Simulation summary

formula	symmetry	functional	result
cubic TlHg2UF6	Fm-3m, No. 225	r2SCAN+U	minimum U–F interatomic distance 2.08 angstrom; minimum Tl–F interatomic distance 2.83 angstrom; minimum Hg–F interatomic distance 3.50 angstrom
tetragonal Ca4ZnGa	P4/mmm, No. 123	DFT (r2SCAN)	d(log moment)/d(log volume) -5.81; bulk modulus −V(∂P/∂V) 26.6 GPa
tetragonal ErAu2	I4/mmm, No. 139	DFT (r2SCAN)	real part ε1 of the complex permittivity for 633 nm light 3.8; dielectric loss factor ε″ at 633 nm wavelength 25
tetragonal LaPd4As3	P4/mmm, No. 123	DFT (r2SCAN)	lanthanum electric field gradient (Vzz) -0.22 ×10²¹ V/m²; EFG asymmetry parameter η at the La site 0.00; magnitude of the La quadrupole coupling constant 1.09 MHz; frequency of the uppermost La NQR line 0.234 MHz